DFT results

We ran WC on ZnAuAgCl4 (space group I-4) and found that its harmonic average of the effective mass of holes over crystal directions is 2.844 m₀.
When HfTiGeSi3 (space group C2) is calculated with r²SCAN, the volume is 15 Å^3/atom.